When a neutral As antisite on the Sb site in In3AsSb2 (No. 8) ((001)-oriented, in-plane biaxial strain of +2.25%, supercell size 30 atoms) is calculated with r2SCAN (remark: doubtful: the k-points may have missed a band edge, or a crossing of bands), the computed energy gap between occupied and unoccupied states is 0.049 eV.

When a Br atom occupying a S lattice site in In4TeSe2S (No. 156) (on 1 of 4 sublattice sites) is calculated with LDA, the computed energy gap between occupied and unoccupied states is 0.000 eV.

When Ga6NP2As3 (No. 8) is calculated with HSE06 (remark: doubtful: the step to a band edge, which was taken from another method's bands, may not hold here), the computed energy gap between occupied and unoccupied states is 0.155 eV.

When a neutral As-on-Ga antisite (site 3 of 5) in Ga5P2As3 (Cm) (30-atom cell) is calculated with PBE, the computed energy gap between occupied and unoccupied states is 0.000 eV.

When neutral interstitial O in cubic WO3 (supercell size: 32 atoms) is calculated with HSE06, the computed energy gap between occupied and unoccupied states is 1.042 eV, the net magnetic moment of the simulation cell (spin only) is 2.002 μB and the maximum local spin moment is 1.517 μB.

We ran r2SCAN on Ga5AlAs4Sb2 (P1) and found that its computed energy gap between occupied and unoccupied states is 0.189 eV.

We ran PBE on a neutral Si antisite on the Cr site in a sheet of CrSiTe3 (supercell size: 30 atoms) (remark: doubtful: the moment doesn't fit the electron count, so bands are partly filled on this k-mesh) and found that its computed energy gap between occupied and unoccupied states is 0.000 eV.

We ran PBE+D3(BJ) on a neutral Mo vacancy in WMoO4 (P-6m2) (24-atom cell) and found that its computed energy gap between occupied and unoccupied states is 0.000 eV and its computed largest gap near E_F is 0.395 eV.